## SrV3O6 (space group Immm), (110) surface
RPBE results
remark: relaxed again to an a axis 7% longer than its try's
adsorption energy of H by RPBE: 0.30 eV